We ran revTPSS on substitutional barium on the strontium site in SrPt2 (Fd-3m) (1 out of 8) and found that its electronic density of states near the Fermi level (within about 0.4 eV) is 0.553 states/eV per atom.